## cubic Ca3PI3 in I4132, (100) surface, Ca termination above CaPI3
r2SCAN+rVV10 results
calculated gap at face: 2.16 eV

## tetragonal AlHg2AgS4 in I-42m, (101) surface, a half-occupied layer of Ag termination above S, from the bulk band edges
HSE results
electron affinity: 4.99 eV

## hexagonal V5Ge3 in P63/mcm, (10-10) surface, Ge termination above V
r²SCAN results
outer atoms move out from slab middle (Ge): 0.07 Å

## orthorhombic FeCaOSe in Pnma, (001) surface, Ca termination above Se
r²SCAN results
surface energy: 0.70 J/m2

## tetragonal NbP (niobium monophosphide) in I41md, yttrium dissolved at low concentration
r²SCAN results
remark: it replaces Nb
heat of solution at saturation: 2.70 eV
change of volume: 11.4 Å³ per solute atom

## AlTaO4 in Pbcn, Ni on Ta's site
r2SCAN with HSE06 band edges results
remark: further charges may be stable
zero phonon line (electron capture at charge -2): 2.64 eV
relaxation energy (electron capture at charge -2): 0.81 eV
mean phonon energy (electron capture at charge -2): 84 meV
lower bound on the Huang Rhys factor (electron capture at charge -2): 9.7
classical barrier to nonradiative capture (electron capture at charge -2): 1.02 eV
emission peak if radiative (electron capture at charge -2): 1.82 eV

## scrutinyite-type stannic oxide, F_O center, in the growth limit that most favours this defect
r2SCAN with HSE06 band edges results
formation energy with Fermi level in mid gap: -1.22 eV

## orthorhombic ZnInGaO4 (IGZO) in Cmcm, (010) surface, a half-occupied layer of In2O4 termination above ZnGa
r²SCAN results
tensile surface stress averaged over directions: -0.5 N/m

## rhombohedral IrLa8Se4S3 in R-3m, (01-12) surface, La4Se2S2 termination above La4IrSe2S
r2SCAN+rVV10 results
work function: 2.20 eV

## tetragonal Ca3Al2O6 (C3A) in I4/mmm, (001) surface, O termination above Ca
r²SCAN results
outer atoms move out from slab middle (O): 0.00 Å

## orthorhombic Ca4CN4 in Pnma, (101) surface, Ca termination above N, N (out of CN), Ca, C (out of CN) and N, from the bulk band edges
HSE results
electron affinity: 0.37 eV

## orthorhombic RbMgPO4 (magnesium rubidium phosphate) in Pnma, (001) surface, O termination above Rb
r²SCAN results
filled surface states above valence top: 0.27 eV
tensile surface stress averaged over directions: 0.9 N/m